Compound; System; Method; Remark; Result
RhF6/RhSi(011) (MnP-type, Si-terminated, axes b < a < c); -; detailed balance with unit sticking on rev-vdW-DF2; this method missed its lab check on binding energies; "log10(k_des/s⁻¹) at 200 °C -50.5; log10(k_des/s⁻¹) at 300 °C -39.0; log10(k_des/s⁻¹) at 400 °C -31.0"
gas-phase reaction WH2Cp2 → WCp2 + H2; -; a collision-limit estimate on r2SCAN-D4//PBE0-D3(BJ) with Lindemann falloff; "not checked against measurements; the products need a change of spin"; log10 of the upper limit to the rate constant in s⁻¹ at 300 °C in 100 Pa of N2 2.7
am-Ga2O3; "Ga atom (bonded to 5 O; 3.48 Å from the defect) at an O vacancy holding one H (charge -1; as H on metal; the missing O was bonded to 3 Ga; nearest metals Ga at 1.1 Å, Ga at 1.6 Å, Ga at 2.5 Å, Ga at 3.1 Å and Ga at 3.4 Å)"; HSE06 on r2SCAN geometries; "such values missed their lab check; a learned potential made the glass; metals trap two of the electrons, and in HSE06 such forms are almost never as stable as charge +1"; ⁷¹Ga quadrupole coupling constant (C_Q) 14.0 MHz
an intermediate of the gas-phase ligand exchange NbI5 + AlCl3 → NbClI4 + AlCl2I; singlet, with both the old and the new bonds; ωB97X-D3(BJ); -; "Nb-I internuclear distance for the bond broken in going from reactants to products 2.91 Å; niobium-iodine bond order from Mayer analysis for the bond that the reaction breaks 0.70; Al-Cl internuclear distance for the bond broken in going from reactants to products 2.21 Å; aluminum-chlorine bond order from Mayer analysis for the bond that the reaction breaks 0.76; d(Nb–Cl) for the bond formed by the reaction 2.65 Å; Mayer bond order of the Nb–Cl bond formed in the reaction 0.54"